## huntite-type LaFe3B4O12
revTPSS results
remark: not the ground state
magnetic moment: 0.75 μB per atom